* wurtzite AlN (space group P63mc), Be on Al's site next to Zn on Al's site, charge +1, spin 3/2, about Cs symmetry, nucleus: Be with 3 N at 1.69 to 1.77 Å, part of the defect, 2.56 Å from the atom with the most spin: HSE06 (remark: a lower, rearranged state exists; a state with opposed spins is lower; the ground state is unsure) A<sub>iso</sub>(⁹Be) 1.46 MHz, axial component b of the beryllium-9 hyperfine tensor (A∥ = A<sub>iso</sub> + 2b) 0.36 MHz, C<sub>Q</sub>(⁹Be) 2.02 MHz, quadrupole asymmetry parameter 0.33, spin density integrated over the atom's Voronoi cell 0.015 electrons, PAW-sphere s spin population of the atom -0.003 electrons